Calculated properties

VCo6Si (P4/mmm) was studied in r2SCAN meta-GGA, where its field gradient Vzz (V) equals -1.36 ×10²¹ V/m², its field gradient's asymmetry (V) equals 0.00, its quadrupole coupling size (V) equals 1.71 MHz, its highest NQR line (V) equals 0.366 MHz, its field gradient Vzz (Si) equals -0.21 ×10²¹ V/m² and its field gradient's asymmetry (Si) equals 0.00.
Within r2SCAN+rVV10, Pd2Br6Cl (C2/c) is found to have a field gradient Vzz (Cl) of 34.5 ×10²¹ V/m², a field gradient's asymmetry (Cl) of 0.02, a quadrupole coupling size (Cl) of 68.1 MHz and a highest NQR line (Cl) of 34.0 MHz.
Within r2SCAN meta-GGA, MgAu3Zn2 (Cmmm) is found to have a field gradient Vzz (Mg) of -0.17 ×10²¹ V/m², a field gradient's asymmetry (Mg) of 0.50, a quadrupole coupling size (Mg) of 0.795 MHz and a highest NQR line (Mg) of 0.228 MHz.
(NH4)2NaRh(NO2)6 (Fm-3) was studied in r2SCAN meta-GGA, where its field gradient Vzz (O) equals -20.6 ×10²¹ V/m², its field gradient's asymmetry (O) equals 0.62, its quadrupole coupling size (O) equals 12.7 MHz and its highest NQR line (O) equals 3.59 MHz.
Ni3Te2Se4 (C2/m) was studied in r2SCAN meta-GGA, where its field gradient Vzz (Te) equals 38.5 ×10²¹ V/m² and its field gradient's asymmetry (Te) equals 0.14.
Within r2SCAN+U+rVV10, Cs3CrBr6 (P21/c) is found to have a field gradient Vzz (Cr) of 0.30 ×10²¹ V/m², a field gradient's asymmetry (Cr) of 0.58, a quadrupole coupling size (Cr) of 1.08 MHz and a highest NQR line (Cr) of 0.569 MHz.
Within r2SCAN meta-GGA, Ni7Ir (Fm-3m) is found to have a field gradient Vzz (Ir) of 0.00 ×10²¹ V/m².
Within r2SCAN+rVV10, Ba3Ag2Te4 (C2/m) is found to have a field gradient Vzz (Ag) of -1.50 ×10²¹ V/m² and a field gradient's asymmetry (Ag) of 0.36.